MS-PBEl run on V7Ge in Pm-3 finished: formation energy = -0.2 eV/atom
LDA run on Cr2SnC in R3m finished: density of states within about 0.2 eV of the Fermi level = 1.196 states/eV per atom, mean Fermi velocity = 1.843 10⁵ m/s, spin polarisation near the Fermi level = 13.93 %, largest spin moment on one atom = 1.085 μB